Compound & Space group & Functional & Remark & Result \\
\hline
Y$_{2}$BiSbO$_{6}$ & R3 & HSE & doubtful & calculated direct band gap 4.649 eV \\
TiGe & P4/mmm & SG4 & - & mean atomic volume 15 Å³ per atom \\